Simulation summary

- monoclinic CdZnMg8O10 (C2/m, no. 12): PBEsol hole conductivity effective mass (directional harmonic mean) 1.984 m₀, mixing energy relative to Mg4ZnO5 and Mg4CdO5 in the Immm structure 1.830 meV atom⁻¹
- rhombohedral RbCs3O2 (R-3m, no. 166): PBEsol hole conductivity effective mass (directional harmonic mean) 2.145 m₀
- Sn2S3Se (Cm), sheet, 2 layers: r2SCAN+D3(BJ)-ATM (remark: doubtful) hole conductivity effective mass (directional harmonic mean) 0.477 m₀
- hexagonal BiTeI (P63mc, no. 186), 2D slab, 2 layers: PBE+D3(BJ) hole conductivity effective mass (directional harmonic mean) 0.843 m₀
- monoclinic Ga6Sb4AsP (Cm, no. 8): r2SCAN+D3(BJ)-ATM hole conductivity effective mass (directional harmonic mean) 0.080 m₀
- monoclinic Ge8S4TeSe3 (Cm, no. 8): GLLB-SC hole conductivity effective mass (directional harmonic mean) 0.331 m₀
- Rb2SeBr3Cl3 (R-3m): r2SCAN+D3(BJ) (remark: doubtful) hole conductivity effective mass (directional harmonic mean) 1.421 m₀
- In2SnSiO7 (Cm): PBEsol (remark: doubtful) hole conductivity effective mass (directional harmonic mean) 2.198 m₀
- tetragonal InAlP2 (P-4m2, no. 115): GLLB-SC hole conductivity effective mass (directional harmonic mean) 0.299 m₀
- monoclinic In4Se3S (Cm, no. 8): r2SCAN+rVV10 hole conductivity effective mass (directional harmonic mean) 0.217 m₀
- monoclinic As2SSe2 (Cm, no. 8): PBE+D3(BJ) hole conductivity effective mass (directional harmonic mean) 0.344 m₀
- orthorhombic SnSiO4 (C2221, no. 20): LDA hole conductivity effective mass (directional harmonic mean) 3.863 m₀